Simulation summary

[DFT (r2SCAN)] Ga2GeSe in I-42d: E_form = -0.35 eV/atom